Simulation summary

At the PET-MAD-S 1.6 (machine-learned potential) level, HfPd₈Al₂ [Immm] shows a mean atomic volume of 15.4 Å3/atom.